Within HSE06 on r²SCAN+rVV10 geometries, CaTiO3 (perovskite, 8 f.u. cell, 2 La in place of Ca, 2 Sc in place of Ti) (one quasi-random realization, no residual stress) (remark: not checked against measurements; the perovskite cell's tilts and polarity may come from its cation order) is found to have an energy with respect to 0.75 CaTiO3 + 0.25 LaScO3 in their perovskite phases of 61.7 meV per formula unit.